First-principles data

formula & symmetry & functional & mixing energy relative to CdTe and CdO in the F$\bar{4}$3m structure [meV atom⁻¹] \\
\hline
cubic Cd$_{4}$O$_{3}$Te & P$\bar{4}$3m, No. 215 & PET-OMat-S (machine-learned potential) & 144.2 \\